Calculated properties

Crystal & Space group & Method & Real permittivity ε′ at 633 nm & Imaginary dielectric function ε_2(633 nm) \\
\hline
orthorhombic PtPdNb₂ & #65 & DFT-r2SCAN & -12 & 29 \\